First-principles data

Task: estimate the r2SCAN+rVV10//rev-vdW-DF2 result for CF3C(O)CC(O)CF(O)O adsorbed on Cu(111) (remark: the same calculation in rev-vdW-DF2 missed its lab check).
Answer: ΔE_form (ref. H2O(g), CH4(g), HF(g), H2(g)) 11.09 eV

Task: estimate the r2SCAN with a full core hole result for an O atom (neighbours Ga at 1.80 Å (which has 4 O), Zn at 1.87 Å (4 O), In at 2.14 Å (6 O)) in In-Ga-Zn oxide (amorphous, 1:1:2 metal atomic ratio) (defect-free, quenched sample 4, 1 eV broadening, energy scale calibrated to ZnO's measured peak) (remark: not checked against measurements; a learned potential made the glass).
Answer: absolute height of the 1st of 4 peaks in the oxygen K-edge absorption spectrum 1.04 Mb, O K-edge XANES peak height (absolute cross section, 2nd of 4 peaks) 0.75 Mb, O K-edge NEXAFS cross section at the 3rd of 4 maxima 0.76 Mb and maximum cross-section of the 4th of 4 peaks in the O K-edge absorption spectrum 0.34 Mb

Q: What does transition-state theory on r2SCAN+rVV10 give for the reaction Si-N + H2 → Si-H + H-N of one molecule with one Si-N bond in hydrogenated amorphous silicon carbonitride (a-SiCN:H, 39 at.% H, Si36N22C28H54 cell) (at one 1.75 Å bond picked for a low transition state, with the attacked Si bonded to 2 N and 2 C, and the leaving N to 1 H and 2 Si at angles of 108° and 115° to the bond) (remark: not checked against measurements; the glass is a bond-switching model; the highest of 2 saddles; the attacked bond doesn't fully break; no tunnelling or back reaction)?
A: The log10 prefactor (s⁻¹, incl. ZPE term, 25 °C) is 9.4, the log10(k/s⁻¹) at 400 °C, with the molecule already next to the bond is -3.3, the lg r at 400 °C (reaction frequency r per bond in s⁻¹, gas uptake equilibrated at 1 bar) is -6.0, the log10 prefactor (s⁻¹, incl. ZPE term, 400 °C) is 9.3, the log10(k/s⁻¹) at 900 °C, with the molecule already next to the bond is 1.9 and the lg r at 900 °C (reaction frequency r per bond in s⁻¹, gas uptake equilibrated at 1 bar) is -0.8.

Q: What does r2SCAN-D4//PBE0-D3(BJ) give for the gas-phase reaction SnH2Cl2 → SnHCl2 + H?
A: The bond dissociation enthalpy at 298 K is 285.5 kJ/mol.